Calculated properties

C on O's site in a stack of monoclinic HfO2(010) between TiN(001) electrodes with 7.5 more O per nm² (1.0 Å from the electrode's outer plane at interface 1, at a site bonded to 1 Hf + 1 Ti, 9.4×10¹³ per cm²) was studied in GGA-PBEsol (remark: one site in one model; the defect moves or rebonds away from this site; not checked against measurements), where its formation energy at the electrode's Fermi level (against graphite and O2 molecules) equals 4.69 eV.
Within HSE, Al on Zr's site in a stack of monoclinic ZrO2(010) between TiN(001) electrodes with 5.5 more O per nm² (site in the monoclinic-phase ZrO2 film with 7 O bonds, 10.8 Å from the electrode's outermost plane at interface 1, 9.2×10¹³ cm⁻²) (remark: one site in one model; a hybrid's energy for a metal is a doubtful reference; not checked against measurements) is found to have a formation energy at the electrode's Fermi level (against fcc Al and hcp Zr) of 2.79 eV.
substitutional Cl at the O site in an amorphous SiO2 stack between Mo(110) electrodes with 1.8 extra O/nm² (d = 2.0 Å from the electrode's outermost plane, interface 1, 2 Mo + 1 Si coordination, 8.9×10¹³ cm^-2) was studied in LAK (remark: one site in one model; the defect moves or rebonds away from this site; includes another atom's leaving its site; includes a wider rearrangement of the stack; not checked against measurements), where its formation energy at the electrode's Fermi level (against Cl2 molecules and O2 molecules) equals 1.72 eV.
Within LAK, La on Hf's site in a stack of orthorhombic Hf0.5Zr0.5O2 between W(001) electrodes (2.4 Å from the electrode's outer plane at interface 1, at a site bonded to 6 O, 7.5×10¹³ per cm²) (remark: one site in one model; includes another atom's leaving its site; not checked against measurements) is found to have a formation energy at the electrode's Fermi level (against double hcp La and hcp Hf) of -0.40 eV.
O interstitial in an Pt(111)/amorphous HfO2/Pt(111) stack (1.7 Å from the outermost electrode layer at interface 1, areal density 9.9×10¹³ cm⁻²) was studied in HSE (remark: one site in one model; the defect moves or rebonds away from this site; includes a wider rearrangement of the stack; run without spin; not checked against measurements), where its formation energy at the electrode's Fermi level (against O2 molecules) equals -1.17 eV.
Within HSE, La substituting for Hf in amorphous HfO2 sandwiched between Ru(0001) electrodes (d = 2.6 Å from the electrode's outermost plane, interface 1, 5 O + 3 Ru coordination, 10.5×10¹³ cm^-2) (remark: one site in one model; includes a wider rearrangement of the stack; run without spin; a hybrid's energy for a metal is a doubtful reference; not checked against measurements) is found to have a formation energy at the electrode's Fermi level (against double hcp La and hcp Hf) of -0.40 eV.
interstitial H in a TiN(001)/a-Al2O3/TiN(001) stack (1.1 Å from the outermost electrode layer at interface 1, areal density 8.6×10¹³ cm⁻²) was studied in HSE (remark: one site in one model; not checked against measurements), where its formation energy at the electrode's Fermi level (against H2 molecules) equals 0.86 eV.
Within GGA-PBEsol, F_i in an m-HfO2(001) stack with TaC(001) electrodes on both sides (2.3 Å from the outermost electrode layer at interface 1, areal density 7.5×10¹³ cm⁻²) (remark: one site in one model; not checked against measurements) is found to have a formation energy at the electrode's Fermi level (against F2 molecules) of -4.18 eV.
Within r²SCAN, a vacancy on an O site in a stack of (010)-oriented monoclinic HfO2 between W(110) electrodes, enriched by 5.6 O atoms per square nanometre (site in the monoclinic-phase HfO2 film with 3 Hf bonds, 9.1 Å from the electrode's outermost plane at interface 2, 9.4×10¹³ cm⁻²) (remark: one site in one model; not checked against measurements) is found to have a formation energy at the electrode's Fermi level (against O2 molecules) of 6.79 eV, a scavenging energy to move this site's O into the electrode (negative if favourable) (between the electrode's inner atoms) of 6.95 eV and an energy to move this site's O to the nearer interface (negative if favourable) of 2.92 eV.
Within LAK, V_O in an o-phase Hf0.5Zr0.5O2 MIM capacitor (TiN(111) electrodes, 5.6 added O per nm²) (site bound to 2 Hf and 2 Zr in the o-Hf0.5Zr0.5O2 layer, 4.1 Å away from the electrode's terminating plane at interface 1, defect density 6.3 × 10¹³ cm⁻²) (remark: one site in one model; not checked against measurements) is found to have a formation energy at the electrode's Fermi level (against O2 molecules) of 5.87 eV, a scavenging energy to move this site's O into the electrode (negative if favourable) (between the electrode's inner atoms) of 7.34 eV, a scavenging energy to move this site's O into the electrode (negative if favourable) (in a vacancy of N that the electrode already has) of 1.02 eV and an energy to move this site's O to the nearer interface (negative if favourable) of 1.33 eV.
N_O in the Mo(110)/m-HfO2(010)/Mo(110) stack (site in the monoclinic-phase HfO2 film with 3 Hf bonds, 9.7 Å from the electrode's outermost plane at interface 1, 9.4×10¹³ cm⁻²) was studied in HSE (remark: one site in one model; not checked against measurements), where its formation energy at the electrode's Fermi level (against N2 molecules and O2 molecules) equals 3.59 eV.
Within r²SCAN, N_O in the Ti3AlC(001)/a-HfO2/Ti3AlC(001) stack (d = 1.6 Å from the electrode's outermost plane, interface 1, 1 Al + 2 Hf coordination, 7.2×10¹³ cm^-2) (remark: one site in one model; not checked against measurements) is found to have a formation energy at the electrode's Fermi level (against N2 molecules and O2 molecules) of 2.87 eV.